Computed values

At the transition-state theory on r2SCAN+rVV10 level, H2 adsorbed on a full inhibitor layer of (dimethylamino)trimethylsilane (bound by SiMe3(NMe2) → SiC5H14N* + ½ H2; 1.9 per nm²) on bare (0001) face of ruthenium (surface cell area 1.57 nm²) (remark: this method missed its lab check on layers' densities and losses; includes a rearrangement of the surface; the adsorbed molecule has a nearly broken bond) shows a Arrhenius activation energy of molecular desorption (250 °C) of 0.25 eV, a log10 of the prefactor of molecular desorption in s⁻¹ (250 °C) of 15.0, a log10 of the rate constant of molecular desorption in s⁻¹ (150 °C) of 12.0, a log10 of the rate constant of molecular desorption in s⁻¹ (250 °C) of 12.6 and a log10 of the rate constant of molecular desorption in s⁻¹ (350 °C) of 13.0.
According to r2SCAN, a freestanding 1.09 nm (111) film of ruthenium monosilicide (RuSi) (space group Pm3̄m) (13 atomic layers thick, Si-terminated top and bottom, current in the [101̄] direction at 300 K, site-projected within atomic spheres) has a share of the ballistic conductance (layer 7 from the top, Si) of 3.3 %.
At the transition-state theory on r2SCAN+rVV10 level, the reaction [C5H7O2]* + Mo(MeCp)(CO)2(NO) → [C5H7O2]Mo(MeCp)(CO)(NO)* + CO (Mo(MeCp)(CO)2(NO) = dicarbonyl(methylcyclopentadienyl)(nitrosyl)molybdenum) at a full inhibitor layer of acetylacetone (enol) (bound by Hacac + NH2* → C5H7O2* + NH3; 3.4 per nm²) on a-Si₃N₄ with 4.3 NH₂/nm² and 4.3 NH/nm² (1.16 nm² surface unit cell, gas-phase pressure of 10 Pa) (remark: not checked against measurements; from a constrained structure, not a true saddle; its edge-sharing tetrahedra may be unusually reactive; one patch of a glass that a learned potential made; the slab has a lower form; with estimated vibrations) shows a Arrhenius activation energy of the reaction from the adsorbed state (250 °C) of 1.66 eV, a log10 of the prefactor of the reaction from the adsorbed state in s⁻¹ (250 °C) of 12.4, a log10 of the rate constant of the reaction from the adsorbed state in s⁻¹ (250 °C) of -3.7, a log10 of the reverse rate constant in s⁻¹ (250 °C) of 7.4 and a log10 of the reaction probability per collision (250 °C) of -16.4.
According to r2SCAN+rVV10, the band of the O-H stretch of hydrogen-bonded OH bonded to Si (2 modes per cell) at the reacting site before the step Hf-O-H* + HfCl4 → Hf-O-HfCl3* + HCl (earlier: HfCl4 binds at O-H and loses Cl as HCl, then H2O replaces the grafted group's Cl with OH, releasing HCl (three times)) on low-cristobalite SiO₂(101) (single-silanol coverage: 4.9 nm⁻²) (1.6 nm² surface cell) (remark: such values missed their lab check in r2SCAN+rVV10) has a harmonic wavenumber (intensity-weighted mean) of 3338 cm-1 and a harmonic wavenumber with D in place of H of 2438 cm-1.